{"compound": "MoAu5", "space_group": "P-62m", "system": "+2% biaxial strain in the (0001) plane", "method": "DFT-HSE06", "calculated band gap [eV]": 0.00}
{"compound": "WMoCo3Al3", "space_group": "Pmm2, #25", "method": "SevenNet-0 (machine-learned potential)", "volume [Å³ per atom]": 13.5}